{"compound": "RhGa2", "space_group": "P4/mmm", "system": "on the lattice of CoGa2", "method": "optB88-vdW", "density of states within about 0.2 eV of the Fermi level [states/eV per atom]": 0.418, "mean Fermi velocity [10⁵ m/s]": 7.499}
{"compound": "Sr5CaCd4", "space_group": "No. 123", "system": "-2% biaxial strain parallel to (001)", "method": "DFT-PBEsol", "density of states within about 0.2 eV of the Fermi level [states/eV per atom]": 0.793, "energy relative to the unstrained cell [meV/atom]": 4.467, "mean in-plane stress, positive in tension [GPa]": -0.928}
{"compound": "Y2Ga2Ge2N", "space_group": "No. 139", "system": "at 2.5 GPa", "method": "DFT (LDA)", "density of states within about 0.2 eV of the Fermi level [states/eV per atom]": 0.403}
{"compound": "Ti3Ta2N4", "space_group": "No. 12", "system": "at 4 GPa", "method": "DFT-PBEsol", "density of states within about 0.2 eV of the Fermi level [states/eV per atom]": 0.435, "shear modulus (Hill average) [GPa]": 149.5, "Young's modulus (Hill average) [GPa]": 384.8, "Poisson's ratio (Hill average)": 0.287, "longitudinal speed of sound in a polycrystal [km/s]": 7.115, "transverse speed of sound in a polycrystal [km/s]": 3.891}
{"compound": "Ca3Cu2O5", "space_group": "Immm", "method": "DFT-r2SCAN", "density of states within about 0.2 eV of the Fermi level [states/eV per atom]": 0.224}
{"compound": "MnFe7", "space_group": "No. 139", "method": "BEEF-vdW", "density of states within about 0.2 eV of the Fermi level [states/eV per atom]": 0.845, "spin polarisation near the Fermi level [%]": 38.01, "largest spin moment on one atom [μB]": 2.319}
{"compound": "Sr2Cu2Al", "space_group": "No. 166", "system": "+2.4% biaxial strain parallel to (0001)", "method": "r2SCAN+SOC", "density of states within about 0.2 eV of the Fermi level [states/eV per atom]": 0.647, "energy relative to the unstrained cell [meV/atom]": 11.88, "mean in-plane stress, positive in tension [GPa]": 2.545}
{"compound": "Pd3Ag2", "space_group": "No. 123", "system": "ε_biax = +2% in the (001) plane, all other strains zero", "method": "MVS", "density of states within about 0.2 eV of the Fermi level [states/eV per atom]": 0.827}
{"compound": "Au5Zn3", "space_group": "No. 123", "system": "+0.5% biaxial strain parallel to (001)", "method": "r2SCAN+D4", "density of states within about 0.2 eV of the Fermi level [states/eV per atom]": 0.222, "energy relative to the unstrained cell [meV/atom]": 0.255, "mean in-plane stress, positive in tension [GPa]": 0.482}
{"compound": "Au4AgPd", "space_group": "No. 12", "method": "DFT-PBEsol", "density of states within about 0.2 eV of the Fermi level [states/eV per atom]": 0.325}
{"compound": "Nb2Ni", "space_group": "P4/nmm", "method": "optPBE-vdW", "density of states within about 0.2 eV of the Fermi level [states/eV per atom]": 1.003}
{"compound": "Ti5Rh", "space_group": "No. 12", "system": "shear strain of +1.12% between the [001] and [010] directions", "method": "DFT-PBEsol", "density of states within about 0.2 eV of the Fermi level [states/eV per atom]": 1.425, "energy relative to the unstrained cell [meV/atom]": 0.411, "shear stress [GPa]": 0.747}
{"compound": "β-MoGe2", "space_group": "I4/mmm", "system": "+2.4% biaxial strain in the (100) plane", "method": "DFT-HSE06", "density of states within about 0.2 eV of the Fermi level [states/eV per atom]": 0.103}
{"compound": "PtCoO2", "space_group": "R-3m", "system": "-3% uniaxial strain along [1-100]", "method": "DFT-r2SCAN", "density of states within about 0.2 eV of the Fermi level [states/eV per atom]": 0.123, "energy relative to the unstrained cell [meV/atom]": 8.698, "uniaxial stress, positive in tension [GPa]": -9.396}
{"compound": "VCoGe2", "space_group": "No. 129", "method": "DFT (LDA)", "density of states within about 0.2 eV of the Fermi level [states/eV per atom]": 0.742}
{"compound": "IrSb2", "space_group": "No. 225", "method": "DFT-r2SCAN", "density of states within about 0.2 eV of the Fermi level [states/eV per atom]": 0.450, "mean Fermi velocity [10⁵ m/s]": 7.324}
{"compound": "Ir3Pt2Al5", "space_group": "No. 123", "system": "+2% biaxial strain parallel to (001)", "method": "DFT (LDA)", "density of states within about 0.2 eV of the Fermi level [states/eV per atom]": 0.287, "mean in-plane stress, positive in tension [GPa]": 2.332}
{"compound": "HfCrAl6", "space_group": "No. 123", "method": "LDA (VWN)", "density of states within about 0.2 eV of the Fermi level [states/eV per atom]": 0.458, "spin polarisation near the Fermi level [%]": 24.00, "largest spin moment on one atom [μB]": 1.604}
{"compound": "HfZr2S3Te3", "space_group": "No. 8", "method": "TM", "density of states within about 0.2 eV of the Fermi level [states/eV per atom]": 0.167}
{"compound": "PtNiCu3Al5", "space_group": "No. 99", "method": "DFT-PBEsol", "density of states within about 0.2 eV of the Fermi level [states/eV per atom]": 0.228, "elastic constant C11 [GPa]": 181.1, "elastic constant C12 [GPa]": 118.1, "elastic constant C13 [GPa]": 146.8, "elastic constant C44 [GPa]": 104.6}
{"compound": "Pt3GeS4", "space_group": "No. 25", "method": "HISS", "remark": "doubtful: it relaxed to a cell whose proportions differ from the given one's by over 8%", "density of states within about 0.2 eV of the Fermi level [states/eV per atom]": 0.405}
{"compound": "Ta3TiC2Pb2", "space_group": "No. 156", "system": "lattice parameters set to Ta3TiC2Ge2 values", "method": "DFT-r2SCAN", "density of states within about 0.2 eV of the Fermi level [states/eV per atom]": 0.357, "shear modulus (Hill average) [GPa]": 127.3, "Young's modulus (Hill average) [GPa]": 335.2, "elastic constant C11 [GPa]": 405.5, "elastic constant C12 [GPa]": 196.6, "elastic constant C13 [GPa]": 277.7}
{"compound": "BaIrGeO6", "space_group": "No. 149", "method": "rSCAN", "density of states within about 0.2 eV of the Fermi level [states/eV per atom]": 0.171, "spin polarisation near the Fermi level [%]": 80.86, "largest spin moment on one atom [μB]": 1.539}
{"compound": "Fe2NiPd", "space_group": "No. 129", "method": "DFT-r2SCAN", "density of states within about 0.2 eV of the Fermi level [states/eV per atom]": 0.640, "spin polarisation near the Fermi level [%]": -54.31, "largest spin moment on one atom [μB]": 3.196, "orbital moment of the most magnetic element [μB]": 0.059}